Within LDA, MgGaBi (space group F-43m) (remark: without LO-TO splitting) is found to have a maximum zone-center phonon frequency (no LO-TO splitting) of 216 cm⁻¹.
Within HSE06, SrCaTi2O6 (space group Pmc21) is found to have a calculated VBM–CBM gap of 3.9 eV.
Within PBEsol, Ga3PSb2 (space group P3m1, No. 156) is found to have a lowest ω_opt(Γ) (< 0 if imaginary) of 30.57 cm⁻¹.
Within r2SCAN, HfCu2P2 (space group P-3m1, No. 164) is found to have a mean atomic volume of 15 A^3/atom.
Within LDA, Rb2HI (space group P4/mmm, No. 123) is found to have a mean atomic volume of 39 A^3/atom.
Within r2SCAN+rVV10, Ni5Fe (space group Cmmm, No. 65) is found to have a net spin moment of 1.1 μ_B/atom.
Within HSE06, anatase-type SnO2 is found to have a calculated VBM–CBM gap of 3.5 eV. Experimentally, SnO2 (P42/mnm) has a band gap of 3.6 eV (bulk).
Within PET-OMat-S (machine-learned potential), Rh7Al (space group Fm-3m) is found to have an incompressibility of 227 GPa.
MoCs2F5 (space group P4/mmm, No. 123) (biaxially strained by -1.5% in the (001) plane) was studied in PBEsol (remark: not the ground state; without LO-TO splitting), where its maximum zone-center phonon frequency (no LO-TO splitting) equals 505 cm⁻¹.
CuNbVO6 (space group P1) was studied in DD-RSH-CAM, where its calculated VBM–CBM gap equals 4.8 eV.
Within r2SCAN, Al2Pt2LaSc (space group P-3m1, No. 164) (under an applied pressure of 8 GPa) (remark: without LO-TO splitting) is found to have a maximum zone-center phonon frequency (no LO-TO splitting) of 357 cm⁻¹.
TiZr2N (space group Immm, No. 71) was studied in r2SCAN, where its electronic density of states near the Fermi level (within about 0.2 eV) equals 0.653 states/eV per atom, its mean Fermi speed equals 3.138 10⁵ m/s, its direction-averaged Drude plasma frequency equals 3.520 eV and its orientationally averaged ρλ figure of merit equals 15.80 10⁻¹⁶ Ω m².
Within SevenNet-0 (machine-learned potential), La2PdCuGe2 (space group P-6m2) (+0.8% uniaxial strain along [1-100]) (remark: without LO-TO splitting) is found to have a maximum zone-center phonon frequency (no LO-TO splitting) of 186 cm⁻¹.
Within optB88-vdW, InCuGe (space group F-43m, No. 216) is found to have a mean atomic volume of 21 A^3/atom.
Within DD-r2SCANH, GaCuC4P2N2 (space group Cmm2, No. 35) is found to have a calculated VBM–CBM gap of 5.5 eV.
TaKN2 (space group I-42d, No. 122) was studied in LAK, where its E_f equals -1.2 eV/atom.